{"compound": "ZrTaMo2S8", "space_group": "Pmm2", "system": "-1% biaxial strain in the (010) plane", "method": "r2SCAN+rVV10", "d_max from Zr to its first coordination shell [angstrom]": 2.583, "(010) out-of-plane strain [%]": 0.290}
{"compound": "tetragonal ScPdLiAl", "space_group": "I-4m2, no. 119", "method": "HSE06", "theoretical band gap Eg [eV]": 0.00}
{"compound": "cubic Co2Sn3Pb", "space_group": "Pn-3m, no. 224", "method": "PBEsol", "remark": "doubtful", "density of states within about 0.4 eV of the Fermi energy [states/eV per atom]": 0.694}
{"compound": "tetragonal CeIrAl4Ge2", "space_group": "P4/mmm, no. 123", "method": "PET-OMat-S (machine-learned potential)", "C44 [GPa]": 53.31, "Poisson's ratio νH in the Hill approximation": 0.278, "polycrystalline P-wave velocity [km/s]": 4.923, "transverse acoustic velocity vT in polycrystalline form [km/s]": 2.732, "θD from elastic constants [K]": 340.4}
{"compound": "monoclinic K4InBrCl4", "space_group": "Cm, no. 8", "method": "r2SCAN", "harmonic mean of the directional hole effective masses [m0]": 0.957}
{"compound": "orthorhombic Sr3GeO", "space_group": "Pnma, no. 62", "system": "P = 4 GPa", "method": "HSE06", "remark": "doubtful: the k-mesh, or the interpolation on it, may be too coarse", "onset energy of strong light absorption (abs. coeff. 10/μm) [eV]": 1.081, "reflectance R at λ = 589 nm [%]": 33.82, "RI at 589 nm": 3.458, "extinction coefficient κ (λ = 589 nm)": 1.012}
{"compound": "In6PBi2Sb3", "space_group": "Cm", "system": "+1% uniaxial strain along [001]", "method": "PET-MAD-S 1.6 (machine-learned potential)", "volume per atom [Å3/atom]": 34.4}
{"compound": "monoclinic Rb4AuI2Cl", "space_group": "P2/m, no. 10", "method": "PET-OMat-S (machine-learned potential)", "volume per atom [Å3/atom]": 46.8}
{"compound": "Y4AsP2Sb", "space_group": "Imma", "system": "Imma order with 46% unlike pairs", "method": "PBEsol", "volume per atom [Å3/atom]": 24.0}
{"compound": "tetragonal Y5CoAg4", "space_group": "P4/mmm, no. 123", "method": "PET-OMat-S (machine-learned potential)", "C44 [GPa]": 30.96, "Poisson's ratio νH in the Hill approximation": 0.330, "polycrystalline P-wave velocity [km/s]": 3.895, "transverse acoustic velocity vT in polycrystalline form [km/s]": 1.963, "θD from elastic constants [K]": 230.2}
{"compound": "H6InGaN2F6", "space_group": "Cm", "system": "+2% biaxial strain in the (001) plane, other dimensions held", "method": "LDA", "electron effective mass [m0]": 0.57}
{"compound": "monoclinic ZrW2TaSi4", "space_group": "C2/m, no. 12", "method": "HSE06", "density of states within about 0.2 eV of the Fermi energy [states/eV per atom]": 0.406}
{"compound": "monoclinic La2Pd3PtAgGa3", "space_group": "Cm, no. 8", "system": "(001)-plane biaxial strain: -2%", "method": "PBEsol", "volume per atom [Å3/atom]": 19.0}
{"compound": "tetragonal BaVNiP2", "space_group": "I-4m2, no. 119", "system": "(001) in-plane biaxial strain of +2%, no out-of-plane cell relaxation", "method": "OFR2", "density of states within about 0.2 eV of the Fermi energy [states/eV per atom]": 0.342, "spin polarisation near the Fermi level [%]": 63.60, "maximum site-projected spin moment [μB]": 1.178}
{"compound": "Zr2Nb2FeCo", "space_group": "P4212", "method": "PET-OMat-S (machine-learned potential)", "enthalpy of formation [eV/atom]": -0.12}
{"compound": "monoclinic SbSe2", "space_group": "C2/m, no. 12", "system": "(001)-plane biaxial strain: -1%", "method": "r2SCAN+D3(BJ)", "theoretical band gap Eg [eV]": 0.89}
{"compound": "wurtzite InN", "space_group": "P63mc", "system": "+4.5% shear strain between [11-20] and [1-100]", "method": "r2SCAN", "theoretical band gap Eg [eV]": 0.00, "experimental value": "unstrained InN (wurtzite, P63mc): band gap 0.7 eV (298 K, approximate)"}
{"compound": "rhombohedral Al7P2AsSb4", "space_group": "R3m, no. 160", "method": "MS1", "remark": "doubtful: it includes the strain energy of another functional's geometry", "enthalpy of formation [eV/atom]": -0.37}
{"compound": "tetragonal MnFeCoNi", "space_group": "I-4m2, no. 119", "method": "PBEsol", "uniaxial magnetocrystalline anisotropy constant Ku (positive for easy axis) [MJ/m³]": 0.452, "orbital magnetic moment of the most magnetic element [μB]": 0.044, "Poisson's ratio νH in the Hill approximation": 0.267, "polycrystalline P-wave velocity [km/s]": 6.752, "transverse acoustic velocity vT in polycrystalline form [km/s]": 3.809, "θD from elastic constants [K]": 578.9, "experimental value": "MnFeCoNi (Fm-3m): Poisson's ratio 0.22 (polycrystal)"}
{"compound": "C2H6Cd", "space_group": "P21/c", "system": "at 6 GPa", "method": "r2SCAN+D3(BJ)", "d_max from H to its first coordination shell [angstrom]": 1.089, "volume change [%]": -22.74}
{"compound": "FePtAl", "space_group": "P63/mmc", "method": "LAK", "volume per atom [Å3/atom]": 14.5}
{"compound": "tetragonal LaNiRhSn2", "space_group": "P4/nmm, no. 129", "method": "HSE06", "theoretical band gap Eg [eV]": 0.00}
{"compound": "cubic Mo3Zn", "space_group": "Pm-3n, no. 223", "method": "MS-B86bl", "theoretical band gap Eg [eV]": 0.00}
{"compound": "cubic MoMnFeGa", "space_group": "F-43m, no. 216", "method": "vdW-DF-C09", "remark": "without LO-TO splitting", "highest Γ-point phonon frequency [cm⁻¹]": 302}
{"compound": "hexagonal ZrNi2Ge", "space_group": "P6_3/mmc, no. 194", "method": "r2SCAN", "enthalpy of formation [eV/atom]": -0.65}
{"compound": "SrCaPt4Sb4", "space_group": "P4mm", "system": "+1.5% biaxial strain in the (001) plane", "method": "PBEsol", "half-trace of the in-plane stress tensor (compression negative) [GPa]": 1.247}
{"compound": "hexagonal CaZnSi", "space_group": "P-6m2, no. 187", "method": "r2SCAN", "volume per atom [Å3/atom]": 21.4}
{"compound": "rhombohedral CoPd5", "space_group": "R32, no. 155", "system": "P = 12 GPa", "method": "PBEsol", "density of states within about 0.2 eV of the Fermi energy [states/eV per atom]": 1.284, "spin polarisation near the Fermi level [%]": -62.78, "maximum site-projected spin moment [μB]": 2.114, "magnetocrystalline anisotropy per atom (positive favours an easy axis over an easy plane) [meV per atom]": -0.075, "uniaxial magnetocrystalline anisotropy constant Ku (positive for easy axis) [MJ/m³]": -0.903, "orbital magnetic moment of the most magnetic element [μB]": 0.110}
{"compound": "orthorhombic CrSiO3", "space_group": "Pmma, no. 51", "method": "HSE06", "remark": "not the ground state", "maximum site-projected spin moment [μB]": 3.677}
{"compound": "Hf2ZrScNb4", "space_group": "Cm", "method": "HSE06", "density of states within about 0.4 eV of the Fermi energy [states/eV per atom]": 1.035}
{"compound": "monoclinic La4IrSeS2", "space_group": "P2/m, no. 10", "system": "[001] axis strained uniaxially by +1.2%", "method": "r2SCAN", "density of states within about 0.2 eV of the Fermi energy [states/eV per atom]": 0.687, "strain energy per atom [meV per atom]": 0.832, "σ (uniaxial, tension positive) [GPa]": 0.914}
{"compound": "tetragonal MgZn7Se8", "space_group": "I-42m, no. 121", "method": "r2SCAN", "harmonic mean of the directional hole effective masses [m0]": 0.312}